Calculated properties

Within r2SCAN+D3(BJ), AlIn3Br12 [C2] is found to have an effective mass of electrons of 0.48 m0. Within r²SCAN, Ag2ZnSiS2Se2 [P1] is found to have an effective mass of electrons of 0.18 m0.